crystal & symmetry & theory & result \\
\hline
K2NdP5O15 & Cc & r2SCAN meta-GGA & electron effective mass m$_n$* (density of states) 0.54 mₑ; 300 K effective density of conduction-band states N$_C$ 1e+19 cm^-3; gap to the next-higher conduction band 0.46 eV; effective hole mass 41 mₑ; hole density-of-states effective mass 16 mₑ; effective valence band density of states (300 K) 1.6e+21 cm^-3 \\
GaMo3S6 & Imm2 & r2SCAN meta-GGA & electron effective mass m$_n$* (density of states) 1.7 mₑ; 300 K effective density of conduction-band states N$_C$ 5.5e+19 cm^-3; gap to the next-higher conduction band 0.05 eV; effective hole mass 11 mₑ; hole density-of-states effective mass 13 mₑ; effective valence band density of states (300 K) 1.1e+21 cm^-3 \\
C$_{14}$H$_{10}$FNOS & P-1 & r²SCAN+rVV10 & electron effective mass m$_n$* (density of states) 10 mₑ; 300 K effective density of conduction-band states N$_C$ 8.3e+20 cm^-3; gap to the next-higher conduction band 0.29 eV; effective hole mass 17 mₑ; hole density-of-states effective mass 12 mₑ; effective valence band density of states (300 K) 1.1e+21 cm^-3 \\
BaPb2P2 & R-3m & r²SCAN+rVV10 & electron effective mass m$_n$* (density of states) 0.19 mₑ; 300 K effective density of conduction-band states N$_C$ 2.1e+18 cm^-3; gap to the next-higher conduction band 1.60 eV; effective hole mass 0.28 mₑ; in-plane hole mass 0.28 mₑ; hole density-of-states effective mass 0.25 mₑ \\
Sr2EuAsCl3 & P4/mmm & r²SCAN+rVV10 & electron effective mass m$_n$* (density of states) 0.89 mₑ; 300 K effective density of conduction-band states N$_C$ 2.1e+19 cm^-3; energy separation to the next conduction band of the same spin 0.00 eV; effective hole mass 16 mₑ; hole density-of-states effective mass 6.4 mₑ; effective valence band density of states (300 K) 4e+20 cm^-3 \\
Bi$_3$Mn$_2$O$_7$ & P2$_1$ & r²SCAN+U & electron effective mass m$_n$* (density of states) 2.1 mₑ; 300 K effective density of conduction-band states N$_C$ 7.4e+19 cm^-3; energy separation to the next conduction band of the same spin 1.01 eV; effective hole mass 3.6 mₑ; hole density-of-states effective mass 11 mₑ; effective valence band density of states (300 K) 9.4e+20 cm^-3 \\
Cs$_4$AmF$_{10}$ & C2/m & r2SCAN meta-GGA & electron effective mass m$_n$* (density of states) 16 mₑ; 300 K effective density of conduction-band states N$_C$ 1.7e+21 cm^-3; energy separation to the next conduction band of the same spin 0.00 eV; separation between the spin-up and spin-down conduction band minima 1.40 eV; effective hole mass 35 mₑ; hole density-of-states effective mass 12 mₑ \\
C$_{11}$H$_{18}$Cl$_3$N$_2$NbO$_2$ & P-1 & r²SCAN+rVV10 & electron effective mass m$_n$* (density of states) 16 mₑ; 300 K effective density of conduction-band states N$_C$ 1.6e+21 cm^-3; gap to the next-higher conduction band 0.04 eV; effective hole mass 10 mₑ; hole density-of-states effective mass 11 mₑ; effective valence band density of states (300 K) 8.7e+20 cm^-3 \\
CsCuNpTe3 & Cmcm & r²SCAN+rVV10 & electron effective mass m$_n$* (density of states) 7.0 mₑ; 300 K effective density of conduction-band states N$_C$ 4.7e+20 cm^-3; energy separation to the next conduction band of the same spin 0.00 eV; effective hole mass 1.5 mₑ; hole density-of-states effective mass 2.7 mₑ; effective valence band density of states (300 K) 1.1e+20 cm^-3 \\
VSbF$_5$ & C2/c & r²SCAN+U & electron effective mass m$_n$* (density of states) 3.8 mₑ; 300 K effective density of conduction-band states N$_C$ 1.9e+20 cm^-3; energy separation to the next conduction band of the same spin 0.67 eV; hole density-of-states effective mass 41 mₑ; effective valence band density of states (300 K) 6.5e+21 cm^-3; spacing between the uppermost valence band and the next one of like spin 0.18 eV \\
Cu$_3$GeO$_2$(PO$_4$)$_2$ & P2$_1$/m & r2SCAN meta-GGA & electron effective mass m$_n$* (density of states) 13 mₑ; 300 K effective density of conduction-band states N$_C$ 1.2e+21 cm^-3; energy separation to the next conduction band of the same spin 0.00 eV; effective hole mass 11 mₑ; hole density-of-states effective mass 11 mₑ; effective valence band density of states (300 K) 9.2e+20 cm^-3 \\
LiCeBrCl$_4$ & C2/m & r²SCAN+rVV10 & electron effective mass m$_n$* (density of states) 40 mₑ; 300 K effective density of conduction-band states N$_C$ 6.5e+21 cm^-3; gap to the next-higher conduction band 0.00 eV; effective hole mass 4.1 mₑ; hole density-of-states effective mass 4.7 mₑ; effective valence band density of states (300 K) 2.6e+20 cm^-3 \\
YAmV$_2$O$_8$ & I-4m2 & r2SCAN meta-GGA & electron effective mass m$_n$* (density of states) 21 mₑ; 300 K effective density of conduction-band states N$_C$ 2.3e+21 cm^-3; energy separation to the next conduction band of the same spin 0.52 eV; hole density-of-states effective mass 22 mₑ; effective valence band density of states (300 K) 2.6e+21 cm^-3; spacing between the uppermost valence band and the next one of like spin 0.09 eV \\
Sr5SnTe6 & C2/m & r²SCAN+rVV10 & electron effective mass m$_n$* (density of states) 0.95 mₑ; 300 K effective density of conduction-band states N$_C$ 2.3e+19 cm^-3; gap to the next-higher conduction band 0.40 eV; effective hole mass 2.4 mₑ; hole density-of-states effective mass 3.8 mₑ; effective valence band density of states (300 K) 1.9e+20 cm^-3 \\
K$_2$GeSi$_6$O$_{15}$ & Cc & r2SCAN meta-GGA & electron effective mass m$_n$* (density of states) 0.50 mₑ; 300 K effective density of conduction-band states N$_C$ 8.7e+18 cm^-3; gap to the next-higher conduction band 0.65 eV; effective hole mass 11 mₑ; hole density-of-states effective mass 10 mₑ; effective valence band density of states (300 K) 8.4e+20 cm^-3 \\
Rb$_3$Cd$_2$F$_7$ & I4/mmm & r2SCAN meta-GGA & electron effective mass m$_n$* (density of states) 0.51 mₑ; 300 K effective density of conduction-band states N$_C$ 9e+18 cm^-3; gap to the next-higher conduction band 1.32 eV; effective hole mass 1.9 mₑ; hole density-of-states effective mass 6.8 mₑ; effective valence band density of states (300 K) 4.4e+20 cm^-3 \\